First-principles data

We ran rVV10 on Ba2Zn3Ag (space group R-3m, No. 166) and found that its N(E) within ~0.2 eV of EF is 0.884 states/eV per atom. We ran rMS-RPBEl on Li2Al2SeTe3 (space group P3m1, No. 156) and found that its N(E) within ~0.2 eV of EF is 0.947 states/eV per atom. When TiRhCu (space group C2/c) (+3% biaxial strain in the (010) plane) is calculated with r2SCAN, the N(E) within ~0.2 eV of EF is 0.488 states/eV per atom, the strain-induced change in total energy is 24.88 meV/atom and the mean in-plane stress (negative in compression) is 9.095 GPa. We ran HSE06 on GeSbTe3 (space group R3m) and found that its N(E) within ~0.2 eV of EF is 0.485 states/eV per atom. When Nb2WMo (space group Fm-3m, No. 225) is calculated with optB86b-vdW, the N(E) within ~0.2 eV of EF is 0.587 states/eV per atom and the avg. Fermi velocity vF is 8.144 10⁵ m/s. When Y2Cu2GeSn (space group P3m1, No. 156) is calculated with HSE06, the N(E) within ~0.2 eV of EF is 0.111 states/eV per atom. When RbLiZnF6 (space group P312, No. 149) (+0.75% [0001] uniaxial strain) is calculated with LDA (remark: doubtful: the average over energy may be far from the value at the Fermi level itself, and can even change the other way), the N(E) within ~0.2 eV of EF is 1.228 states/eV per atom. We ran r2SCAN on VPbO2 (space group R-3m) (-1% uniaxial strain along [11-20]) (remark: doubtful: the cells may be in different spin or electronic states, so their differences needn't come from the stated change) and found that its N(E) within ~0.2 eV of EF is 0.409 states/eV per atom, its avg. Fermi velocity vF is 3.854 10⁵ m/s, its degree of spin polarisation around EF is 81.64 %, its strain-induced change in total energy is -15.23 meV/atom and its longitudinal stress in uniaxial tension (+) or compression (−) is 1.447 GPa. We ran PBEsol on TiGaSi (space group Cmcm) (at 6 GPa) and found that its N(E) within ~0.2 eV of EF is 0.488 states/eV per atom. When Mn2Co3Al (space group Cmmm) (+2.25% biaxial strain in the (100) plane) is calculated with HSEsol, the N(E) within ~0.2 eV of EF is 0.404 states/eV per atom, the degree of spin polarisation around EF is -26.31 %, the largest local spin magnetic moment μ_spin is 3.764 μB, the strain-induced change in total energy is 6.417 meV/atom and the mean in-plane stress (negative in compression) is 3.195 GPa. When NbCdBr4 (space group C2/m) (on the lattice of NbCdI4) is calculated with HISS+SOC, the N(E) within ~0.2 eV of EF is 0.309 states/eV per atom. We ran HSE03 on Rh2AgIn (space group P4/mmm, No. 123) (in the unit cell of Rh2ZnIn) and found that its N(E) within ~0.2 eV of EF is 0.537 states/eV per atom and its avg. Fermi velocity vF is 5.825 10⁵ m/s. We ran r2SCAN on cubic perovskite BaNbO3 (space group Pm-3m, No. 221) and found that its N(E) within ~0.2 eV of EF is 0.250 states/eV per atom, its modulus of rigidity (Hill average) is 97.42 GPa, its Young's modulus (Voigt–Reuss–Hill average) is 248.7 GPa, its second-order elastic constant C11 is 341.1 GPa, its second-order elastic constant C12 is 107.4 GPa and its second-order elastic constant C44 is 86.26 GPa. When TiCu2 (space group Cmcm, No. 63) is calculated with PBEsol, the N(E) within ~0.2 eV of EF is 0.550 states/eV per atom and the total-energy difference E − E_P6/mmm is 5.04 meV/atom. When MgY3N (space group Pm-3m) (-1.5% biaxial strain in the (001) plane) is calculated with LDA (VWN) (remark: doubtful: the average over energy may be far from the value at the Fermi level itself, and can even change the other way), the N(E) within ~0.2 eV of EF is 1.066 states/eV per atom. When Ti2CuAg3 (space group P-6m2, No. 187) (biaxially strained by +1.5% in the (11-20) plane) is calculated with PBEsol, the N(E) within ~0.2 eV of EF is 0.764 states/eV per atom, the strain-induced change in total energy is 4.640 meV/atom and the mean in-plane stress (negative in compression) is 3.025 GPa. We ran HISS+SOC on Mo2WB2 (space group P4/mbm, No. 127) and found that its N(E) within ~0.2 eV of EF is 0.376 states/eV per atom. When ZnYSn2 (space group P4/mmm) is calculated with r²SCAN-L, the N(E) within ~0.2 eV of EF is 0.473 states/eV per atom and the avg. Fermi velocity vF is 6.891 10⁵ m/s. We ran rSCAN on bcc tungsten and found that its N(E) within ~0.2 eV of EF is 0.403 states/eV per atom and its avg. Fermi velocity vF is 8.492 10⁵ m/s. When NbPd2Pt (space group P4/mmm, No. 123) is calculated with PBEsol, the N(E) within ~0.2 eV of EF is 1.448 states/eV per atom, the avg. Fermi velocity vF is 2.344 10⁵ m/s, the modulus of rigidity (Hill average) is 78.06 GPa, the Young's modulus (Voigt–Reuss–Hill average) is 211.3 GPa, the second-order elastic constant C11 is 340.0 GPa and the second-order elastic constant C12 is 202.0 GPa. When WNb2CN2 (space group Amm2, No. 38) is calculated with rMS-RPBEl, the N(E) within ~0.2 eV of EF is 0.112 states/eV per atom. When ZrPdAuZn (space group F-43m) is calculated with HSE06, the N(E) within ~0.2 eV of EF is 0.513 states/eV per atom and the avg. Fermi velocity vF is 6.013 10⁵ m/s. We ran HSE06 on CaLaS2 (space group R-3m, No. 166) and found that its N(E) within ~0.2 eV of EF is 0.319 states/eV per atom and its avg. Fermi velocity vF is 6.628 10⁵ m/s. We ran PBEsol on Sc3C2 (space group R-3m, No. 166) (in the unit cell of Sc3N2) and found that its N(E) within ~0.2 eV of EF is 0.555 states/eV per atom. When La2Ir2Zn (space group Immm, No. 71) is calculated with BLYP, the N(E) within ~0.2 eV of EF is 0.685 states/eV per atom. We ran HSE06 on Ta2AgPdAl2 (space group C2/m) and found that its N(E) within ~0.2 eV of EF is 0.457 states/eV per atom. We ran vdW-DF-C09 on PtO2F (space group C2221, No. 20) (remark: doubtful: it relaxed to a cell whose proportions differ from the given one's by over 8%) and found that its N(E) within ~0.2 eV of EF is 0.530 states/eV per atom. We ran LAK on ZrRuCoSi2 (space group I-4m2, No. 119) and found that its N(E) within ~0.2 eV of EF is 0.423 states/eV per atom. We ran r²SCAN+rVV10 on BaSrMgIn (space group F-43m, No. 216) and found that its N(E) within ~0.2 eV of EF is 0.777 states/eV per atom and its avg. Fermi velocity vF is 4.097 10⁵ m/s. When PdAuIn (space group Imma, No. 74) (in the unit cell of NiAuIn) is calculated with BLYP, the N(E) within ~0.2 eV of EF is 0.264 states/eV per atom. When Sr2Au2GeSi (space group P4mm) is calculated with r2SCAN, the N(E) within ~0.2 eV of EF is 0.533 states/eV per atom, the isotropically averaged Drude plasma energy is 3.904 eV, the ωp (basal plane) is 4.601 eV, the bare c-axis plasma frequency ωp,c is 1.838 eV, the mean ρ0 × λ over crystal directions is 17.23 10⁻¹⁶ Ω m² and the ρ0λ within the basal plane is 12.42 10⁻¹⁶ Ω m². We ran HISS on Pt2AgCu3 (space group P4/mmm, No. 123) and found that its N(E) within ~0.2 eV of EF is 0.249 states/eV per atom.